Computed values

## glassy InGaZnO4, O atom (bonded to 3 In and 1 Zn; 3.33 Å from the defect) at an O vacancy (charge 0; the missing O was bonded to 3 In and 1 Ga; nearest metals In at 1.8 Å, In at 2.0 Å, In at 2.2 Å, Ga at 2.4 Å and Ga at 3.3 Å)
LAK on r2SCAN geometries results
remark: such values missed their lab check; a learned potential made the glass
C_Q (e²qQ/h) of ¹⁷O: -2.44 MHz